Calculated properties

Compound, Symmetry, System, Method, Result
Fe2CoAl, Immm, (112) surface, r2SCAN meta-GGA, E_vac − EF 4.74 eV
AlCuTeSe, "I212121, no. 24", -, r²SCAN+rVV10, mass per unit volume 5.11 g/cm^3; energy above the convex hull of competing phases 26 meV/atom; cohesive energy Ec 3.81 eV/atom
(102)-oriented ZnCo2Zr3 surface, "P4/mmm, no. 123", -, r2SCAN meta-GGA, E_surf 2.05 J/m^2
MgGa2SnN4, I-42m, -, r2SCAN meta-GGA, volume per atom 12.6 A^3/atom
BeAlH5, P21, -, r2SCAN meta-GGA, magnetization M 0.00 μB/atom
Zn3CuSr, "Cmcm, no. 63", -, r2SCAN meta-GGA, formation energy from the elements -0.18 eV/atom
(130)-oriented BiRaO2Cl surface, "Cmcm, no. 63", -, r²SCAN+rVV10, E_surf 0.48 J/m^2
Zr3Bi, P63/mmc, no spin, r2SCAN meta-GGA, mass per unit volume 8.72 g/cm^3; cohesive energy Ec 5.06 eV/atom; electronic DOS g(EF) 1.28 per eV per atom